Formula & Space group & Case & Method & Remark & Result \\
\hline
(101) surface of α-cristobalite SiO₂ with a single-silanol density of 4.9 nm⁻² & - & N atom (in C12H31MoN4; bonded to C and Mo) of the adsorbed product of the step O-H* + Mo(NtBu)2(NMe2)2 → O-Mo(NtBu)(NHtBu)(NMe2)2*, coverage = 0.61/nm2 & r²SCAN ΔSCF on r²SCAN+rVV10 geometries & not checked against measurements; the product may have lower forms & core-level N 1s binding-energy shift (relative to N bonded to C and Mo in gaseous Mo(NtBu)2(NMe2)2) 1.27 eV; initial-state part of the N 1s shift (relative to N bonded to C and Mo in gaseous Mo(NtBu)2(NMe2)2) 1.88 eV; final-state (screening) part of the N 1s shift (relative to N bonded to C and Mo in gaseous Mo(NtBu)2(NMe2)2) -0.61 eV \\
bare NiAl(110) surface & - & N atom (bonded to 2 H, and to Al and Ni of the surface) of intact adsorbed NH2, coverage = 1.08/nm2 & PBEsol ΔSCF on r²SCAN+rVV10 geometries & not checked against measurements & core-level N 1s binding-energy shift (relative to N bonded to 3 H in gaseous NH3, after adding the adsorbate-free surface's work function) -2.59 eV \\
hydroxylated anatase TiO₂(001) surface (4.7 terminal OH/nm²) & - & N atom (in C4H13N2OTi; bonded to 2 C and Ti; one of 2 alike) of the adsorbed product of the step O-Ti(NMe2)3* + H2O → O-Ti(NMe2)2(OH)* + HNMe2 (earlier: Ti(NMe2)4 binds at O-H and loses NMe2 as HNMe2), coverage = 0.78/nm2 & PBEsol ΔSCF on r²SCAN+rVV10 geometries & not checked against measurements; the real surface's full reconstruction is left out; the product may have lower forms & core-level N 1s binding-energy shift (relative to N bonded to 2 C and Ti in gaseous Ti(NMe2)4) 0.06 eV \\
SiO₂ on the Si₃N₄ substrate in model 2 & - & N atom (bonded to 2 Si at 1.66 to 1.68 Å with an angle of 88°; 0.0 Å from the defect's centre; 1.3 Å into the amorphous Si3N4 from the interface) at an N dangling bond (backed by two Si) (charge -1; 1.3 Å into the amorphous Si3N4 from the interface) in a stack & PBEsol ΔSCF on HSE06 geometries & atoms' shifts narrowly missed their lab check; one small model of the interface & core-level N 1s binding-energy shift (relative to the mean line inside the amorphous Si3N4 without the defect) -2.10 eV; initial-state part of the N 1s shift (relative to the mean line inside the amorphous Si3N4 without the defect) -1.99 eV; final-state (screening) part of the N 1s shift (relative to the mean line inside the amorphous Si3N4 without the defect) -0.11 eV \\
Ga1 N1 & - & Al_Ga, charge 0, atom: N with 1 Al at 1.89 Å and 3 Ga at 1.96 Å, 1.9 Å from the defect & PBEsol ΔSCF on r²SCAN geometries & such values missed their lab check & core-level N 1s binding-energy shift (relative to the perfect crystal) -0.09 eV \\
beta-Si₃N₄ & - & Tc_Si, charge -1, atom: N with 2 Si at 1.66 to 1.67 Å and 1 Tc at 1.97 Å, 2.0 Å from the defect & r²SCAN ΔSCF & such values missed their lab check & core-level N 1s binding-energy shift (relative to the same site in the perfect crystal) -1.69 eV; core-level N 1s binding-energy shift (relative to the mean over N's sites in the perfect crystal) -1.58 eV; initial-state part of the N 1s shift (relative to the same site in the perfect crystal) -1.32 eV; final-state (screening) part of the N 1s shift (relative to the same site in the perfect crystal) -0.37 eV \\
hydroxylated (0001) surface of α-Al₂O₃ with a bridging OH density of 15.3 nm⁻² & - & N atom (bonded to 2 C and Zr; accepting an H bond from O; one of 4 alike) of intact adsorbed Zr(NEtMe)4, coverage = 0.73/nm2 & PBEsol ΔSCF on r²SCAN+rVV10 geometries & not checked against measurements & core-level N 1s binding-energy shift (relative to N bonded to 2 C and Zr in gaseous Zr(NEtMe)4) -0.80 eV \\
Al1 N1 & - & nearest-neighbor Nᵢ–Nᵢ pair, charge 0, atom: N with 4 Al at 1.79 to 1.97 Å, 2.4 Å from the defect & HSE06 ΔSCF on r²SCAN geometries & such values missed their lab check & core-level N 1s binding-energy shift (relative to the perfect crystal) -0.53 eV \\
Si3N4 on the polar faces of Al0.25Ga0.75N & - & N atom (bonded to 3 Si at 1.68 to 1.82 Å; 2.8 Å from the defect's centre; 5.1 Å into the amorphous Si3N4 from the interface at the metal face (0001) of Al0.25Ga0.75N) at an N dangling bond (backed by two Si) (charge -1; 3.2 Å into the amorphous Si3N4 from the interface at the metal face (0001) of Al0.25Ga0.75N) in a stack & PBEsol ΔSCF on HSE06 geometries & atoms' shifts narrowly missed their lab check; one small model of the interface; the defect has rebonded away from its first site; includes this model's interface dipole & core-level N 1s binding-energy shift (relative to the mean line inside the Al0.25Ga0.75N without the defect) -0.18 eV; initial-state part of the N 1s shift (relative to the mean line inside the Al0.25Ga0.75N without the defect) -0.77 eV; final-state (screening) part of the N 1s shift (relative to the mean line inside the Al0.25Ga0.75N without the defect) 0.59 eV \\
bare Ru(0001) slab & - & N atom (in C6H18N3Ti; bonded to 2 C and Ti, and to Ru of the surface; one of 2 alike) of the adsorbed product of the step Ti(NMe2)4 → Ti(NMe2)3* + NMe2*, coverage = 0.99/nm2 & PBEsol ΔSCF on r²SCAN+rVV10 geometries & not checked against measurements; the product may have lower forms & core-level N 1s binding-energy shift (relative to N bonded to 2 C and Ti in gaseous Ti(NMe2)4, after adding the adsorbate-free surface's work function) 0.82 eV \\
bare Si(100), with buckled dimers (p(2×2)) & - & N atom (bonded to 2 C and Ta, and to Si of the surface; N-C 1.49 to 1.50 Å, N-Ta 2.18 Å, N-surface Si 2.00 Å) of intact adsorbed Ta(NMe2)5, coverage 0.85 per nm² & PBEsol ΔSCF on r²SCAN+rVV10 geometries & not checked against measurements; partly dissociated, with a bond stretched by over 18%; at best metastable, as a reacted form is lower & core-level N 1s binding-energy shift (relative to N bonded to 2 C and Ta in gaseous Ta(NMe2)5, 1.45, 1.45 and 1.98 Å from its heavy neighbours) 1.99 eV \\
Si₃N₄ on polar-face GaN & - & N atom (bonded to 2 Si at 1.75 to 1.78 Å and 1 Ga at 1.98 Å; 2.7 Å from the defect's centre; 1.3 Å into the amorphous Si3N4 from the interface at the Ga face (0001) of GaN) at an N vacancy (charge -1; 1.5 Å into the amorphous Si3N4 from the interface at the Ga face (0001) of GaN) in a stack & PBEsol ΔSCF on HSE06 geometries & atoms' shifts narrowly missed their lab check; one small model of the interface; a bond of the stack has broken & core-level N 1s binding-energy shift (relative to the same atom without the defect) -2.05 eV; initial-state part of the N 1s shift (relative to the same atom without the defect) -1.67 eV; final-state (screening) part of the N 1s shift (relative to the same atom without the defect) -0.38 eV \\
0.5 ML O(3-fold hollow)/Mo(110)-(2×1) & - & N atom (in C6H18HfN3; bonded to 2 C and Hf; one of 2 alike) of reacted Hf(NMe2)4 (split into C6H18HfN3 (on Mo and O) and C2H6N (on Mo)), coverage = 0.89/nm2 & RPBE ΔSCF on r²SCAN+rVV10 geometries & not checked against measurements; other products may be lower; the hole is probably overscreened in this small cell & core-level N 1s binding-energy shift (relative to N bonded to 2 C and Hf in gaseous Hf(NMe2)4, after adding the adsorbate-free surface's work function) -0.03 eV \\
amorphous HfO₂ with 6.7 OH groups/nm² & - & N atom (bonded to 2 H and C, and to Hf of the surface; donating an H bond to O) of intact adsorbed aniline, coverage = 0.84/nm2 & PBEsol ΔSCF on r²SCAN+rVV10 geometries & not checked against measurements; one small patch, and a learned potential made the glass & core-level N 1s binding-energy shift (relative to N bonded to 2 H and C in gaseous aniline) -1.02 eV \\
bare Al(111) slab & - & N atom (in C6H18HfN3; bonded to 2 C and Hf; one of 2 alike) of the adsorbed product of the step Hf(NMe2)4 → Hf(NMe2)3* + NMe2*, coverage = 0.91/nm2 & RPBE ΔSCF on r²SCAN+rVV10 geometries & not checked against measurements; the product may have lower forms; the hole is probably overscreened in this small cell & core-level N 1s binding-energy shift (relative to N bonded to 2 C and Hf in gaseous Hf(NMe2)4, after adding the adsorbate-free surface's work function) -0.68 eV \\
bare Rh(111) slab & - & N atom (bonded to 2 C and Si, and to Rh of the surface; one of 2 alike) of intact adsorbed SiH(NMe2)3, coverage = 1.01/nm2 & r²SCAN ΔSCF on r²SCAN+rVV10 geometries & not checked against measurements; partly dissociated, with a bond stretched by over 18%; at best metastable, as a reacted form is lower & core-level N 1s binding-energy shift (relative to N bonded to 2 C and Si in gaseous SiH(NMe2)3, after adding the adsorbate-free surface's work function) -0.41 eV; initial-state part of the N 1s shift (relative to N bonded to 2 C and Si in gaseous SiH(NMe2)3, after adding the adsorbate-free surface's work function) 2.61 eV; final-state (screening) part of the N 1s shift (relative to N bonded to 2 C and Si in gaseous SiH(NMe2)3, after adding the adsorbate-free surface's work function) -3.02 eV \\
GaN(0001) with an overlayer of Al₂SiO₅ & - & N atom (bonded to 4 Ga at 1.95 to 1.96 Å; 6.1 Å into the GaN from the interface at the N face (000-1) of GaN) in a stack & r²SCAN ΔSCF on HSE06 geometries & atoms' shifts narrowly missed their lab check; one small model of the interface & core-level N 1s binding-energy shift (relative to the mean line inside the GaN) 0.00 eV \\
monoclinic Ga1 In1 O4 Zn1 & P2/m & nearest-neighbor Si_Ga–N_O pair, Ga and Zn ordered in rows, charge +2, on the O site with 2 Ga at 1.90 Å and 2 Zn at 1.99 to 2.34 Å, atom: N with 1 O at 1.59 Å, 1 Si at 1.74 Å, 1 Ga at 2.01 Å and 1 Zn at 2.06 Å, part of the defect & HSE06 ΔSCF on r²SCAN geometries & such values missed their lab check & core-level N 1s binding-energy shift (relative to N on O's site at charge -1) 4.16 eV \\
pristine NiSi(010) in the Pnma setting with b as the smallest lattice parameter & - & N atom (bonded to C and N, and to Si of the surface) of intact adsorbed benzotriazole, coverage = 0.89/nm2 & RPBE ΔSCF on r²SCAN+rVV10 geometries & not checked against measurements; the thin slab distorts; the surface is metastable, as it has a lower form & core-level N 1s binding-energy shift (relative to N bonded to N and C in gaseous benzotriazole, after adding the adsorbate-free surface's work function) -1.37 eV \\
bare RuAl(110) surface & - & N atom (in C11H22HfN3; bonded to 2 C and Hf, and to Ru of the surface) of reacted HfCp(NMe2)3 (split into C11H22HfN3 (on Al and Ru) and H (on Ru)), coverage = 1.00/nm2 & PBEsol ΔSCF on r²SCAN+rVV10 geometries & not checked against measurements; other products may be lower & core-level N 1s binding-energy shift (relative to N bonded to 2 C and Hf in gaseous HfCp(NMe2)3, after adding the adsorbate-free surface's work function) 0.35 eV \\
bare Ge(100), with buckled dimers (p(2×2)) & - & N atom (bonded to 2 C and Si, and to Ge of the surface) of intact adsorbed SiMe3(NMe2), coverage 0.78 per nm² & HSE06 ΔSCF on r²SCAN+rVV10 geometries & not checked against measurements & core-level N 1s binding-energy shift (relative to N bonded to 2 C and Si in gaseous SiMe3(NMe2)) 0.87 eV \\
bare Cu(111) slab & - & N atom (bonded to 2 H and N, and to Cu of the surface) of intact adsorbed MeNHNH2, coverage = 1.14/nm2 & r²SCAN ΔSCF on r²SCAN+rVV10 geometries & not checked against measurements & core-level N 1s binding-energy shift (relative to N bonded to 2 H and N in gaseous MeNHNH2, after adding the adsorbate-free surface's work function) 0.05 eV; initial-state part of the N 1s shift (relative to N bonded to 2 H and N in gaseous MeNHNH2, after adding the adsorbate-free surface's work function) 3.19 eV; final-state (screening) part of the N 1s shift (relative to N bonded to 2 H and N in gaseous MeNHNH2, after adding the adsorbate-free surface's work function) -3.14 eV \\